Computed values

Calculations on AuInAg2 (P4/mmm) with PBEsol yield a basal-plane ρλ of 9.369 10⁻¹⁶ Ω m², a ρ0λ along c of 12.49 10⁻¹⁶ Ω m², a Poisson's ratio (Hill) of 0.426, a longitudinal acoustic velocity (polycrystalline average) of 3.215 km/s, a transverse acoustic velocity vT in polycrystalline form of 1.151 km/s and an elastic Debye temperature θD of 148.4 K.